Formula; Space group; System; Method; Remark; Result; experimental value
B4 Ir1 Mn1; Pmm2; -; GGA-PBE; -; volume 8.6 Å3/atom; -
Al2 C1 S1; P3m1; -; GGA-PBEsol; -; bulk modulus 97 GPa; -
Al1 Ga2 P2 Sb1; P3m1; -; PET-OMat-S (machine-learned potential); without LO-TO splitting; ω_max(Γ) 410 cm⁻¹; -
Ca1 Ge1 Si1; R3m; (11-20)-oriented surface, 7.8 Å film; GGA-PBEsol; -; WF 3.21 eV; -
O1 S1 Zn2; P-4m2; -; PBE0@PBE; -; calculated bandgap energy 2.42 eV; ZnO0.5S0.5 (alloy): band gap 2.6 eV (films by pulsed laser deposition and ALD)
ordered W0.25Mo0.75Te2; Pm; -; PBE+D3(BJ); -; density of states within about 0.4 eV of the Fermi energy 0.352 states/eV per atom; -
willemite-II Si3N4; -; B_{Si}, 1 in 12; r²SCAN; -; "lattice parameter a 6.389 Å; mean dopant-site bond length (CN = 4) 1.611 Å; relative change in mean atomic volume -2.440 %"; -
rock-salt LiCl; -; -; GGA-PBE; doubtful; hole eff. mass (directional harmonic avg.) 1.184 m₀; -
NiCrO4; C2/m; sheet, 1 layer; LDA; -; magnetization M 0.26 Bohr magnetons per atom; -
Al4TeSeS2; P3m1; Sn substituting for Al (site 3 of 4), 1 in 16; TPSS; -; calculated HOMO-LUMO gap 0.000 eV; -
Hf1 O8 Ti2 W1; Cmm2; -; r²SCAN; -; "density of states within about 0.4 eV of the Fermi energy 0.272 states/eV per atom; spin polarization ratio near the Fermi energy 71.15 %; largest local magnetic moment (spin contribution) 0.954 μB"; -
WS2; -; neutral S vacancy in a sheet, 36-atom cell, S-rich; GGA-PBEsol; -; energy of formation 3.06 eV; -